Si-O bond breaking by H$_{3}$PO$_{4}$(aq) in SiO$_{2}$ modeled as a Si(OH)$_{3}$-OSiH$_{3}$ cluster, 6 further explicit waters, etchant at 1 mol/L, associative path / PBE0-D3(BJ)/SMD//B3LYP-D4 (remark: this method missed its lab check; a structure keeps a stray imaginary mode) / free energy of intermediate 2 (an adduct) with respect to the isolated reactants at 25 °C: 62.7 kJ mol⁻¹
a-InGaZnO (In:Ga:Zn = 1:4:1), O atom (bonded to 2 Ga and 1 Zn; 3.94 Å from the defect) at an O vacancy (charge +2; the missing O was bonded to 1 In and 2 Ga; nearest metals Ga at 2.1 Å, In at 2.1 Å, Ga at 2.6 Å, Ga at 3.0 Å and In at 3.5 Å) / r2SCAN meta-GGA (remark: such values missed their lab check; a learned potential made the glass) / ¹⁷O quadrupole coupling constant (C_Q): 6.34 MHz / asymmetry parameter η of the electric field gradient tensor: 0.80